DFT results

Within r2SCAN-D4/SMD//B3LYP-D4, the cleavage of the Ge–Ge bond in Ge(GeH<sub>3</sub>)(OH)<sub>2</sub>-GeH<sub>3</sub> (Ge cluster model) by NH<sub>3</sub> in aqueous solution (explicit solvation by 3 extra waters, 1 molar etchant, direct channel, not via an adduct) (remark: this method missed its lab check; the change with temperature is unreliable; ωB97M-V's barriers for Ge and SiGe are far above those from measured etch rates) is found to have a lg(k/s⁻¹) per bond from Eyring theory at 80 °C and c(etchant) = 1 mol/L of -6.2. the Si(NH<sub>2</sub>)<sub>3</sub>-NHSiH<sub>3</sub> + HF reaction in water (Si–N bond breaking, silicon nitride cluster model) (associative pathway, 3 additional explicit waters, etchant concentration 1 mol/L) was studied in DLPNO-CCSD(T)/CBS//B3LYP-D4 plus ωB97M-V/SMD solvation (remark: this method missed its lab check; the change with temperature is unreliable; probably overstates the barrier, as another protonated group would leave first; ωB97M-V's Si-N barriers are far below those from measured etch rates), where its lg(k/s⁻¹) per bond from Eyring theory at 80 °C and c(etchant) = 1 mol/L equals 3.0. Within DLPNO-CCSD(T)/CBS//B3LYP-D4 plus ωB97M-V/SMD solvation, the aqueous cleavage of the Si-N bond of Si(OH)3-NHCH3 (a cluster model of SiCN) by HF (3 further explicit waters, etchant at 1 mol/L, associative path) (remark: this method missed its lab check; the change with temperature is unreliable; ωB97M-V's Si-N barriers are far below those from measured etch rates) is found to have a lg(k/s⁻¹) per bond from Eyring theory at 80 °C and c(etchant) = 1 mol/L of 9.9. Si–N bond cleavage in the silicon oxynitride cluster model Si(OSiH<sub>3</sub>)<sub>3</sub>-NHSiH<sub>3</sub> by OH⁻ in aqueous solution (associative pathway, 3 additional explicit waters, etchant concentration 1 mol/L) was studied in PBE0-D3(BJ)/SMD//B3LYP-D4 (remark: this method missed its lab check; the change with temperature is unreliable; ωB97M-V's Si-N barriers are far below those from measured etch rates), where its lg(k/s⁻¹) per bond from Eyring theory at 80 °C and c(etchant) = 1 mol/L equals 3.8. the aqueous cleavage of the Si-N bond of Si(CH3)3-NHSiH3 (a cluster model of SiCN) by F⁻ (3 further explicit waters, etchant at 1 mol/L, direct path with no adduct) was studied in ωB97M-V/C-PCM//B3LYP-D4 (remark: this method missed its lab check; the change with temperature is unreliable; ωB97M-V's Si-N barriers are far below those from measured etch rates), where its lg(k/s⁻¹) per bond from Eyring theory at 80 °C and c(etchant) = 1 mol/L equals -5.3. Within r2SCAN-D4/SMD//B3LYP-D4, Si-C bond breaking by OH⁻ in the water-solvated SiF<sub>3</sub>-CH<sub>3</sub> cluster model of a low-permittivity organosilicate (no further explicit waters, etchant at 1 mol/L, associative path) (remark: this method missed its lab check; the change with temperature is unreliable; with so few waters the separated reactants lie too high, so the etchant seems too reactive) is found to have a lg(k/s⁻¹) per bond from Eyring theory at 80 °C and c(etchant) = 1 mol/L of -7.3. the aqueous cleavage of the Y-O bond of Y(OH)2(H2O)-OY(OH)2(H2O) (a cluster model of Y2O3) by H2O2 (keeping its O-O bond) (3 further explicit waters, etchant at 1 mol/L, a path on which the metal first binds the new group) was studied in ωB97M-V/C-PCM//B3LYP-D4 (remark: this method missed its lab check; the change with temperature is unreliable; the metal has fewer neighbors than in many solids, so may react far more easily than its film; the metal may hold too few waters; ωB97M-V's barriers on metals are below measured ones; forms with a further bridge, which can be much lower, were left out), where its lg(k/s⁻¹) per bond from Eyring theory at 80 °C and c(etchant) = 1 mol/L equals 2.8. Within ωB97M-V/C-PCM//B3LYP-D4, the aqueous cleavage of the Si-O bond of Si(OH)F2-OSiH3 (a cluster model of SiO2) by H2O2 (keeping its O-O bond) (3 further explicit waters, etchant at 1 mol/L, associative path) (remark: this method missed its lab check; the change with temperature is unreliable) is found to have a lg(k/s⁻¹) per bond from Eyring theory at 80 °C and c(etchant) = 1 mol/L of 0.8. aqueous-phase Si–Br bond scission in SiH<sub>3</sub>-Br by water (aided by HF) (associative pathway, 3 additional explicit waters, etchant concentration 1 mol/L) was studied in r2SCAN-D4/SMD//B3LYP-D4 (remark: this method missed its lab check; the change with temperature is unreliable; rough, as its top isn't a saddle), where its lg(k/s⁻¹) per bond from Eyring theory at 80 °C and c(etchant) = 1 mol/L equals 6.9. Within r2SCAN-D4/SMD//B3LYP-D4, the oxidation of the Si–Ge bond in SiH<sub>2</sub>(GeH<sub>3</sub>)-GeH<sub>3</sub> (a cluster model of SiGe) by aqueous H<sub>2</sub>O<sub>2</sub> in the presence of HCl (3 more explicit waters, c(etchant) = 1 mol/L, etchant preassembled, oxidation in one step) (remark: this method missed its lab check; the change with temperature is unreliable; ωB97M-V's barriers for Ge and SiGe are far above those from measured etch rates) is found to have a log10 of the per-bond transition state theory rate in s⁻¹ at 80 °C with 1 M preformed etchant complex of -1.2. the aqueous cleavage of the Ga-P bond of Ga(OH)2(H2O)-PH2 (a cluster model of GaP) by OH⁻ (no further explicit waters, etchant at 1 mol/L, hydrolysis) was studied in PBE0-D3(BJ)/SMD//B3LYP-D4 (remark: this method missed its lab check; the change with temperature is unreliable; the metal has fewer neighbors than in many solids, so may react far more easily than its film; the metal may hold too few waters; with so few waters the separated reactants lie too high, so the etchant seems too reactive; ωB97M-V's barriers on metals are below measured ones), where its lg(k/s⁻¹) per bond from Eyring theory at 80 °C and c(etchant) = 1 mol/L equals -1.4. the aqueous cleavage of the Si-Si bond of Si(OH)F-Si on an edge of a ten-atom cage cut from silicon and capped with H, as on a (100) face (a cluster model of silicon) by F⁻ (3 further explicit waters, etchant at 1 mol/L, associative path) was studied in r2SCAN-D4/SMD//B3LYP-D4 (remark: this method missed its lab check; the change with temperature is unreliable), where its lg(k/s⁻¹) per bond from Eyring theory at 80 °C and c(etchant) = 1 mol/L equals 8.2. Within LC-ωPBE-D3(BJ)/SMD//B3LYP-D4, the H<sub>3</sub>PO<sub>4</sub>-assisted Si-O hydrolysis step in aqueous etching of SiO<sub>2</sub> (modeled by the Si(OSiH<sub>3</sub>)F<sub>2</sub>-OSiH<sub>3</sub> cluster) (associative pathway, 3 additional explicit waters, etchant concentration 1 mol/L) (remark: this method missed its lab check; the change with temperature is unreliable) is found to have a lg(k/s⁻¹) per bond from Eyring theory at 80 °C and c(etchant) = 1 mol/L of 2.7 and a lg(k/s⁻¹) per bond from Eyring theory at 160 °C and c(etchant) = 1 mol/L of 2.4. Within ωB97M-V/C-PCM//B3LYP-D4, OH⁻-induced splitting of Ga(OH)<sub>2</sub>(H<sub>2</sub>O)-AsH<sub>2</sub> (GaAs model cluster) at its Ga–As bond under aqueous conditions (hydrolysis reaction, 4 additional explicit waters, etchant concentration 1 mol/L) (remark: this method missed its lab check; the change with temperature is unreliable; rough, as its top isn't a saddle; the metal has fewer neighbors than in many solids, so may react far more easily than its film; the metal may hold too few waters; ωB97M-V's barriers on metals are below measured ones) is found to have a lg(k/s⁻¹) per bond from Eyring theory at 80 °C and c(etchant) = 1 mol/L of 0.9. Ti–N bond breaking by HF<sub>2</sub>⁻(aq) in the Ti(OH)<sub>3</sub>-NH<sub>2</sub> cluster model of an oxidized Ti nitride surface (explicit solvation by 3 further H2O, 1 mol dm⁻³ etchant, mechanism in which the metal first coordinates the new ligand) was studied in r2SCAN-D4/SMD//B3LYP-D4 (remark: this method missed its lab check; the change with temperature is unreliable; the metal has fewer neighbors than in many solids, so may react far more easily than its film; the metal may hold too few waters; ωB97M-V's barriers on metals are below measured ones), where its lg(k/s⁻¹) per bond from Eyring theory at 80 °C and c(etchant) = 1 mol/L equals 9.6. Within ωB97M-V/C-PCM//B3LYP-D4, the Si–H cleavage reaction of Si(OH)<sub>3</sub>-H with HF<sub>2</sub>⁻ in water (associative pathway, 3 additional explicit waters, etchant concentration 1 mol/L) (remark: this method missed its lab check; the change with temperature is unreliable) is found to have a lg(k/s⁻¹) per bond from Eyring theory at 80 °C and c(etchant) = 1 mol/L of 2.8.